Calculated properties

When KNa3OBr2 (space group Immm) is calculated with GGA-PBEsol (remark: doubtful: the cell and its end members may not have kept one structure), the excess enthalpy over a mechanical mixture of I4/mmm K4OBr2 and I4/mmm Na4OBr2 is 47.13 meV/atom.